fcc Pd(111) grown on rhombohedral LaSb5O12(10-14)
functional: r²SCAN+rVV10
shortest interatomic distance across the interface: 2.01 Å

BiCd gate electrode on a-Al2O3
functional: r2SCAN
remark: a learned potential made the glass; this method failed a lab check: effective work function on HfO₂
metal gate effective work function: 4.09 eV

tetragonal InGaP2(100) [zincblende (110)] grown on tetragonal SnO2(100)
functional: r²SCAN+rVV10 with HSE06 band edges
valence band offset (InGaP2 relative to SnO2): 3.04 eV
conduction band offset (InGaP2 relative to SnO2): 1.97 eV

monolayer WSSe (S side down) on a graphite electrode
functional: r²SCAN+rVV10 with HSE06 band edges
remark: this method failed a lab check: a barrier's change between two contacts, against spectra
Ec − EF at the interface: 0.469 eV
EF − Ev at the interface: 1.46 eV

cubic MgAu(111) grown on β-YSF(0001)
functional: r²SCAN+rVV10
shortest interatomic distance across the interface: 1.93 Å
interface dipole barrier: -0.604 eV

body-centered tetragonal In(110) grown on C15 HfMo2(100)
functional: r²SCAN+rVV10
work of separation per unit area: 3.33 J m-2
shortest interatomic distance across the interface: 2.86 Å
contact potential across the interface: 0.321 eV

Fm-3m CaF2(111) on P63/mmc MoS2(0001)
functional: r²SCAN+rVV10 with HSE06 band edges
valence band offset (CaF2 relative to MoS2): -4.16 eV
conduction band offset (CaF2 relative to MoS2): 3.88 eV

MgNbRu2 (P4/mmm)
functional: r2SCAN
formation energy from the elements: -0.31 eV atom⁻¹

MoTe2/MoSi2N4 van der Waals heterostructure
functional: HSE06 with r²SCAN's spin-orbit shift
calculated Eg(MoSi2N4): 2.40 eV
calculated Eg(MoTe2): 1.37 eV

monoclinic Y2SiO5(10-1) covered by tetragonal Ti5Si4(100)
functional: r²SCAN+rVV10 with HSE06 band edges
remark: this method failed a lab check: a barrier's change between two metals on one substrate
Ec − EF at the interface: 2.06 eV
EF − Ev at the interface: 4.50 eV

cubic BAs(110) covered by hexagonal AuSn(10-10)
functional: r²SCAN+rVV10 with HSE06 band edges
remark: this method failed a lab check: a barrier's change between two metals on one substrate
Ec − EF at the interface: 1.49 eV
EF − Ev at the interface: 0.266 eV

Sn(100)/CaSnO3(001) interface
functional: r²SCAN+rVV10
remark: this method failed a lab check: a work of adhesion's change between two substrates
interface separation energy: 1.05 J m-2
Wad (capped at 2γ_metal): 1.05 J m-2
equilibrium contact angle: 39.5 deg

orthorhombic FeP2(010) grown on SiO2(101) (P4_12_12)
functional: r²SCAN+rVV10
shortest interatomic distance across the interface: 1.64 Å

hexagonal WS2(0001) grown on rhombohedral Sr3P2O8(0001)
functional: r²SCAN+rVV10 with HSE06 band edges
valence band offset (WS2 relative to Sr3P2O8): 0.538 eV
conduction band offset (WS2 relative to Sr3P2O8): -5.49 eV

tetragonal BaSrTi2O6(110) [perovskite (100)] grown on cubic BaO(100)
functional: r²SCAN+rVV10 with HSE06 band edges
valence band offset (BaSrTi2O6 relative to BaO): -0.253 eV
conduction band offset (BaSrTi2O6 relative to BaO): -0.175 eV

monoclinic NdS2(100) grown on cubic CaS(100)
functional: r²SCAN+rVV10 with HSE06 band edges
remark: 4f levels left out
valence band offset (NdS2 relative to CaS): 0.885 eV
conduction band offset (NdS2 relative to CaS): -1.49 eV

MoTe2/W0.25Mo0.75S2 van der Waals heterostructure
functional: r²SCAN+rVV10 with HSE06 band edges
conduction band offset (MoTe2 relative to W0.25Mo0.75S2): 0.310 eV

KTaO3/LaIn0.25Al0.75O3 heterostructure on LaIn0.25Al0.75O3(001)
functional: a dielectric-dependent hybrid + spin-orbit coupling
remark: this method failed a lab check: barrier for electrons
conduction band offset (LaIn0.25Al0.75O3 relative to KTaO3): 2.53 eV

SrPt2Al2 (I4/mmm)
functional: r2SCAN
film strain on (001) diamond for the best lattice match with symmetry preserved: 14.9 %
minimal coincident interface area with diamond(001) within 2% mismatch: 158 Å²
in-plane strain for the best simple symmetry-conserving match to (001)-oriented diamond: 14.9 %
ε_misfit (best simple match on diamond(001)): 14.9 %

cubic IrP3(110) grown on cubic InP(110)
functional: r²SCAN+rVV10
work of separation per unit area: 1.83 J m-2
shortest interatomic distance across the interface: 2.19 Å
interface dipole barrier: -0.0327 eV

I41/amd NbBO4(110) on P41212 TeO2(100)
functional: r²SCAN+rVV10 with HSE06 band edges
valence band offset (NbBO4 relative to TeO2): -1.41 eV
conduction band offset (NbBO4 relative to TeO2): -1.23 eV

R3m InGaZnO4(11-20) on P42/mnm ZnSb2O6(101)
functional: r²SCAN+rVV10 with HSE06 band edges
valence band offset (InGaZnO4 relative to ZnSb2O6): 1.01 eV
conduction band offset (InGaZnO4 relative to ZnSb2O6): 1.19 eV

cubic CdSe(110) grown on cubic GeTe(110), fit 2
functional: r²SCAN+rVV10
work of separation per unit area: 0.620 J m-2
shortest interatomic distance across the interface: 2.93 Å
interface dipole barrier: 0.319 eV

orthorhombic Sb2S3(100) grown on trigonal BaMg2As2(0001)
functional: r²SCAN+rVV10 with HSE06 band edges
valence band offset (Sb2S3 relative to BaMg2As2): -0.905 eV
conduction band offset (Sb2S3 relative to BaMg2As2): -0.694 eV